Compound & Space group & Functional & Result \\
\hline
C$_{12}$H$_{20}$ClN$_{5}$ & P$\bar{1}$ & r2SCAN+rVV10 & principal component of the electric field gradient at the chlorine site 32.8 ×10²¹ V/m²; Cl-site field-gradient asymmetry parameter 0.21; magnitude of e²qQ/h at the Cl site 64.8 MHz; highest ν$_{NQR}$(Cl) 32.6 MHz \\
Al$_{2}$NiTa$_{3}$N & Fd$\bar{3}$m & r2SCAN & principal component of the electric field gradient at the nitrogen site -0.16 ×10²¹ V/m²; N-site field-gradient asymmetry parameter 0.00; magnitude of e²qQ/h at the N site 0.077 MHz; highest ν$_{NQR}$(N) 0.058 MHz \\
Au$_{3}$PdSr$_{2}$As$_{4}$ & P$\bar{4}$m2 & r2SCAN & principal component of the electric field gradient at the strontium site -0.48 ×10²¹ V/m²; Sr-site field-gradient asymmetry parameter 0.31; magnitude of e²qQ/h at the Sr site 3.55 MHz; highest ν$_{NQR}$(Sr) 0.588 MHz \\
Tl2AgBr3Cl & Amm2 & r2SCAN+rVV10 & principal component of the electric field gradient at the thallium site -2.00 ×10²¹ V/m²; Tl-site field-gradient asymmetry parameter 0.85; principal component of the electric field gradient at the silver site 6.55 ×10²¹ V/m²; Ag-site field-gradient asymmetry parameter 0.12; principal component of the electric field gradient at the chlorine site 11.5 ×10²¹ V/m²; Cl-site field-gradient asymmetry parameter 0.15 \\
Al$_{5}$FeTi & P4/mmm & r2SCAN & principal component of the electric field gradient at the titanium site -1.97 ×10²¹ V/m²; Ti-site field-gradient asymmetry parameter 0.00; magnitude of e²qQ/h at the Ti site 11.8 MHz; highest ν$_{NQR}$(Ti) 2.53 MHz; principal component of the electric field gradient at the iron site 2.61 ×10²¹ V/m²; Fe-site field-gradient asymmetry parameter 0.00 \\
CdCuPr & P$\bar{6}$2m & r2SCAN & principal component of the electric field gradient at the cadmium site 0.92 ×10²¹ V/m²; Cd-site field-gradient asymmetry parameter 0.35 \\
AlZrRh$_{2}$ & I4/mmm & r2SCAN & principal component of the electric field gradient at the rhodium site 0.58 ×10²¹ V/m²; Rh-site field-gradient asymmetry parameter 0.00; principal component of the electric field gradient at the zirconium site -0.11 ×10²¹ V/m²; Zr-site field-gradient asymmetry parameter 0.00; magnitude of e²qQ/h at the Zr site 0.483 MHz; highest ν$_{NQR}$(Zr) 0.145 MHz \\
Zn$_{5}$Ca$_{6}$Si & Cmmm & r2SCAN & principal component of the electric field gradient at the silicon site -0.92 ×10²¹ V/m²; Si-site field-gradient asymmetry parameter 0.28 \\
VCrInCl$_{6}$ & P312 & r2SCAN+U+rVV10 & principal component of the electric field gradient at the chlorine site -10.4 ×10²¹ V/m²; Cl-site field-gradient asymmetry parameter 0.84; magnitude of e²qQ/h at the Cl site 20.5 MHz; highest ν$_{NQR}$(Cl) 11.4 MHz \\
V$_{6}$KO$_{11}$ & P2$_{1}$ & r2SCAN+U & principal component of the electric field gradient at the potassium site -1.39 ×10²¹ V/m²; K-site field-gradient asymmetry parameter 0.04; magnitude of e²qQ/h at the K site 2.02 MHz; highest ν$_{NQR}$(K) 1.01 MHz \\
Ca2MnPd4As3 & P-4m2 & r2SCAN & principal component of the electric field gradient at the calcium site -0.94 ×10²¹ V/m²; Ca-site field-gradient asymmetry parameter 0.92; magnitude of e²qQ/h at the Ca site 0.928 MHz; highest ν$_{NQR}$(Ca) 0.181 MHz; principal component of the electric field gradient at the manganese site 1.07 ×10²¹ V/m²; Mn-site field-gradient asymmetry parameter 0.00 \\
C22H24S2 & P-1 & r2SCAN+rVV10 & principal component of the electric field gradient at the sulfur site 18.5 ×10²¹ V/m²; S-site field-gradient asymmetry parameter 0.96; magnitude of e²qQ/h at the S site 31.0 MHz; highest ν$_{NQR}$(S) 17.7 MHz \\